DFT results

According to r2SCAN meta-GGA, Zn substituting for As (next to 6 Zr) in HfZr3Sb2As2 [P3m1] (1 in 8) has an energy of substitution of 2.78 eV.
At the r2SCAN meta-GGA level, In substituting for Ag in Pd2AgSe4 [I41/amd] (1 in 4) shows an energy of substitution of -0.68 eV.
At the GGA-PBEsol level, Au at the Pd position in Fe₂RhPd [No. 123] (1 out of 8) shows an energy of substitution of 0.29 eV.
At the r2SCAN meta-GGA level, Ti at the vanadium position in VTa₄NbC₆ [No. 156] (1 out of 4) shows an energy of substitution of -1.31 eV.
At the HSE06 hybrid DFT level, Fe at the Sn position in CaSnO₃ [No. 62] (1 out of 8) (remark: doubtful: it includes the strain energy of another functional's geometry) shows an energy of substitution of 1.89 eV.
At the r2SCAN meta-GGA level, Ni at the Cr position in A15 Cr₃Rh (1 out of 24) (remark: doubtful: it includes the strain energy of another functional's geometry) shows an energy of substitution of -0.34 eV.
According to GGA-PBEsol, Ge substituting for Si in Ra2Si [Fm-3m] (1 in 8) has an energy of substitution of -0.51 eV.
At the PET-OMat-S (machine-learned potential) level, Lu substituting for Y in Y2ScGa2 [P4/mbm] (1 in 12) shows an energy of substitution of 0.12 eV.
According to PET-OMat-S+D3(BJ) (machine-learned potential), Cd at the Cu position in CuSnSb [No. 216] (1 out of 8) has an energy of substitution of 0.37 eV.
According to SevenNet-0 (machine-learned potential), V substituting for Ti in LaTiAlGe2 [I-4m2] (1 in 5) has an energy of substitution of 0.92 eV.
At the GGA-PBEsol level, In substituting for Pb in LiGaPb2O6 [P-31m] (1 in 6) shows an energy of substitution of -0.33 eV.
According to r2SCAN meta-GGA, Au at the Ge position in β-Ge₃N₄ [No. 176] (1 out of 18) has an energy of substitution of 7.16 eV.